Task: estimate the r²SCAN+rVV10 result for Ruddlesden-Popper Rb3Cd2Cl7.
Answer: conduction-band effective mass parallel to the ab plane 0.35 m0 and conduction-band effective mass along c 1.6 m0